Calculated properties

Compound & Space group & System & Functional & Result & lab value \\
\hline
TiMnRhGe & F-43m & (110) facet, slab thickness = 6.3 Å & PBEsol+DMFT & largest lasting moment of a d shell in the paramagnet 2.918 μB; largest instantaneous moment of a d shell 3.221 μB & - \\
AlAs & P4$_2$/mnm & - & mBJ & calculated widest gap near the Fermi level 2.081 eV; calculated gap between filled and empty levels 2.081 eV & AlAs (F-43m): band gap = 2.16 eV (approximate) \\
Y2I3 & C2/m & - & HSE06+D3(BJ) & calculated widest gap near the Fermi level 0.957 eV; calculated gap between filled and empty levels 0.957 eV & - \\
V$_3$Ru$_4$Zn & R-3m & (11-20) facet, slab thickness = 6.3 Å & r2SCAN & work function 4.82 eV & - \\